| Compound | Space group | Theory | Volume [Å³/atom] |
|---|---|---|---|
| monoclinic Al3Cu | C2/m | HSE12s+SOC | 15.2 |